First-principles data

m-HfO2(001), bare and reconstructed, then with O replaced by 2 F at 2.8 per nm², recoil ejection of HfF from the surface, one trajectory at a recoil energy of 21.16 eV, collective outward-normal kick to HfF including bridging ligands, 4 Hf-O, 1 Hf-F and 1 F-Hf surface bonds, Hf 1.21 Å below the highest atom, 1.06 nm² cell, 0 K, departing species defined as the kicked atoms and any ligands hanging on them, excluding any that split off / r²SCAN molecular dynamics / rise of the leaving fragment at t = 115.41 fs: 3.55 angstrom / rise of the leaving fragment at t = 140.88 fs: 4.01 angstrom / rise of the leaving fragment at t = 175.97 fs: 4.52 angstrom / rise of the leaving fragment at t = 207.69 fs: 5.01 angstrom / rise of the leaving fragment at t = 242.48 fs: 5.53 angstrom